Computed values

formula	symmetry	system	theory	remark	result
zircon-type ZrSiO4	-	N(O)–v(O) complex, charge +2, spin 1/2, about Cs symmetry, nucleus: Zr with 6 O at 2.05 to 2.33 Å and 1 N at 2.23 Å, 2.23 Å from the atom with the most spin	DD-PBE0 on HSE06 geometries	-	quadrupole coupling eQVzz/h of ⁹¹Zr -56.5 MHz; net spin on the atom (in its Voronoi cell) -0.008 electrons
a-InGaZnO4 (low density, 5.24 g/cc)	-	Zn atom (neighbours O at 1.94, 1.95, 2.08 and 2.08 Å; nearest metal Zn at 3.09 Å; 2.57 Å from the defect) at interstitial H (charge +1; as a hydroxyl; nearest metals Zn at 2.5 Å, Zn at 2.6 Å, Ga at 3.3 Å, Zn at 3.4 Å and In at 3.4 Å)	r²SCAN	such values missed their lab check; a learned potential made the glass; includes a lasting rearrangement of the glass	quadrupole coupling C_Q of ⁶⁷Zn 24.2 MHz; field-gradient asymmetry η 0.41
α-cristobalite SiO2(101) slab bearing 4.9 single silanols (≡Si-OH) per square nanometer of surface	-	band of the rock of CH3 bonded to Si (mixed with the antisymmetric Si-C stretch of CH3 bonded to Si; motion of the slab's own bonds; the 3rd highest in wavenumber of 3 such; 2 modes per cell) at the reacting site before the step O-SiMe3* + SiH2(NEt2)2 → O-SiH2(NEt2)* + SiMe3(NEt2) (earlier: SiMe3(NMe2) binds at O-H and loses NMe2 as HNMe2), A_cell = 1.6 nm²	rev-vdW-DF2	such values missed their lab check in r2SCAN+rVV10; less sure, as it couples to atoms that were held	harmonic wavenumber (intensity-weighted mean) 659 cm-1
gallium monoarsenide (GaAs)	-	As(Ga)–Be(Ga) complex, charge 0, spin 1/2, about Cs symmetry, nucleus: Ga with 4 As at 2.45 to 2.46 Å, 14.16 Å from the atom with the most spin	HSE	the isotropic part lacks core polarization	isotropic ⁶⁹Ga hyperfine coupling a 31.1 MHz; axial ⁶⁹Ga hyperfine coupling b (A∥ = a + 2b) -0.43 MHz
V_Ga near the Si3N4/Al0.25Ga0.75N interface on the polar faces of Al0.25Ga0.75N	-	3.2 Å into the Al0.25Ga0.75N from interface 1, the metal face, (0001), of Al0.25Ga0.75N against Si3N4, at a site bonded to 4 N, Fermi level at the VBM of Al0.25Ga0.75N, against α-Ga	r²SCAN	one site in one model; not checked against measurements	formation energy (charge 0) 7.00 eV; formation energy (charge -1) 8.12 eV; formation energy (charge -2) 9.56 eV; formation energy (charge -3) 11.46 eV
glassy Ga2O3	-	O atom (bonded to 3 Ga; 3.99 Å from the defect) at an O vacancy (charge +2; the missing O was bonded to 3 Ga; nearest metals Ga at 2.4 Å, Ga at 2.5 Å, Ga at 2.7 Å, Ga at 3.1 Å and Ga at 3.7 Å)	r²SCAN	not checked against measurements; a learned potential made the glass; includes a lasting rearrangement of the glass; without the cell's charged background, about 0.2 eV higher per unit of positive charge; with the core hole its sign may differ	initial-state O 1s binding-energy shift (relative to its element's mean in the defect-free film) 0.07 eV; initial-state O 1s binding-energy shift (relative to the same atom without the defect) -0.13 eV
orthorhombic diantimony triselenide	-	point defect Mo(i)	r²SCAN+rVV10	the spin is unsure; a lower state may be missing	unpaired electrons (charge +6) 0.0; unpaired electrons (charge +5) 1; unpaired electrons (charge +4) 2; unpaired electrons (charge +3) 3; unpaired electrons (charge -2) 2; unpaired electrons (charge -3) 1
amorphous GeSe	-	reaction Ge-Ge + H2O → Ge-OH + H-Ge of one molecule with one Ge-Ge bond, at one 2.59 Å bond picked for a low transition state and for a low product, with the attacked Ge bonded to 2 Se and 1 Ge, and the leaving Ge to 3 Se and 1 Ge at angles of 107°, 116° and 122° to the bond	r²SCAN on r²SCAN+rVV10 geometries	the same calculation in r2SCAN+rVV10 missed its lab check on reaction energies; a learned potential made the glass	reaction energy (from the free gas and the empty glass, negative if favourable) 0.30 eV
Ge(110), with one H on each top Ge atom	-	etch step (*Ge)(*GeH)GeCl2 + HCl(g) → (*Ge)GeCl3 + *GeH2 (HCl breaking the Ge-Ge chain bond; once the site has reacted with 1 HCl), 1.36 nm² cell	r²SCAN+rVV10	its k-points omit Γ, so the gap may be too wide	highest occupied level of the slab (before the step, relative to vacuum) -5.36 eV; lowest unoccupied level of the slab (before the step, relative to vacuum) -3.64 eV
S/Mo(110) at a coverage of 3.6 atoms/nm²	-	recoil ejection of S from the surface, outermost surface S, 4-fold coordinated to Mo, kicked straight out along the normal, lateral cell area 0.84 nm², 0 K	r²SCAN	-	mean length of its S-Mo bonds to the surface (before the kick) 2.59 Å; Bader charge of the kicked S (before the kick) -0.83 e; mean Bader charge of the Mo bonded to it (before the kick) 0.14 e
bare (111)-oriented rhodium surface	-	ordered monolayer of the carboxylic acid C7H6O2 (R-COOH → RCOO* + ½ H2, R = phenyl), molecular coverage 4.6 nm⁻², 2 per periodic cell	rev-vdW-DF2	this kind of calculation missed its lab check; such changes were mostly too negative	change in work function on coating -1.87 eV
4H-carborundum	P6_3mc	point defect Ru(Si), 4H polytype, charge -1, spin 1/2, on the hexagonal site of Si, about Cs symmetry, nucleus: Si with 4 C at 1.86 to 1.90 Å, 3.09 Å from the atom with the most spin	HSE	the isotropic part lacks core polarization	isotropic ²⁹Si hyperfine coupling a -21.5 MHz; axial ²⁹Si hyperfine coupling b (A∥ = a + 2b) -1.37 MHz
Mo-doped MgZnO2 (Pmc2₁) with 3.12% of the Zn sites replaced by Mo (6.6×10²⁰ cm⁻³)	-	ordered alloy, periodic array of neutral dopants, at the undoped r2SCAN lattice, site symmetry 1, no spin-orbit coupling	TASK on r²SCAN geometries	not checked against measurements; another form is close in energy, and other methods may prefer it; its carriers are neither clearly free nor bound	mean energy of the lowest majority-spin Mo d level in the conduction band (above the valence band edge) 4.23 eV; bottom of the lowest majority-spin Mo d level in the conduction band (above the valence band edge) 4.18 eV; top of the lowest majority-spin Mo d level in the conduction band (above the valence band edge) 4.27 eV; filling of the lowest majority-spin Mo d level in the conduction band 42 %; share on Mo of the lowest majority-spin Mo d level in the conduction band 63 %
AlN(000-1) under H coverage	-	reaction GaCl(g) + H* → GaHCl* (insertion in a surface bond) at a surface N atom, H on three of every four top atoms, 1.00 nm² cell	HSE06-D3(BJ)//r²SCAN+rVV10	its k-points omit Γ, so the gap may be too wide	computed gap of the thin slab with its surface states (before the step) 4.05 eV; highest occupied level of the slab (before the step, relative to vacuum) -4.80 eV; lowest unoccupied level of the slab (before the step, relative to vacuum) -0.75 eV; computed gap of the thin slab with its surface states (at the transition state) 3.43 eV; computed gap of the thin slab with its surface states (with the products adsorbed) 4.67 eV
calcium- and titanium-codoped wurtzite Al0.67Sc0.33N, with 8.33% and 8.33% of cation sites occupied, respectively	-	no applied stress, one quasirandom Al24Sc16Ti4Ca4N48 supercell, lowest-energy route found for polarity inversion of 48 f.u., path unconstrained	r²SCAN	not checked against measurements	switching barrier 56.2 meV per formula unit
tetragonal PbTiO3	P4mm	Pt on Pb's site, with the pure elements as reservoirs	HSE	a hybrid suits this metal reservoir poorly; not checked against measurements	formation energy with Fermi level in mid gap 2.26 eV; most stable charge with Fermi level in mid gap 0.00 e; formation energy with Fermi level at valence band top (charge +4) 1.99 eV; formation energy with Fermi level at valence band top (charge +1) 2.04 eV; formation energy with Fermi level at valence band top (charge 0) 2.26 eV